DFT results

HfTa2VO8 [C222], at 9 GPa | DFT-PBEsol | average DOS within approximately ±0.4 eV of the Fermi level 0.295 states/eV per atom | spin polarization near the Fermi level 73.23 % | maximum spin magnetic moment on a single atom 2.046 Bohr magnetons
Ni6Au2SnPb11 [Pm] | DFT-HSE06 | average DOS within approximately ±0.4 eV of the Fermi level 0.377 states/eV per atom
AgInTe2 [Amm2] | DFT-PBEsol | average DOS within approximately ±0.4 eV of the Fermi level 0.202 states/eV per atom | energy per atom referenced to the I-42d atomic arrangement 57.36 meV per atom
Ca2Ag7AuP4 [Pm], +2.4% biaxial strain in the (001) plane, other dimensions held | DFT (LDA) | average DOS within approximately ±0.4 eV of the Fermi level 0.182 states/eV per atom